First-principles data

## orthorhombic Ce₂KBr₇ (space group Cmmm)
r2SCAN+U shifted to the HSE06 gap results
a-axis refractive index at 589 nm: 1.73
index of refraction along b at a wavelength of 589 nm: 1.74
refractive index along the c axis at 589 nm: 1.70